Simulation summary

r2SCAN+rVV10 predicts that the reaction Si-H* + Fe(iPr-amd)2 → Si-Fe(iPr-amd)* + HiPr-amd (ligand exchange on a hydrogen-ended surface; iPr-amd = N,N'-diisopropylacetamidinato) on H-terminated Si(100)-(2×1) with one H per dimer atom (1.18 nm² cell) has a bond distance of the new Fe-Si bond in the product state of 2.39 angstrom.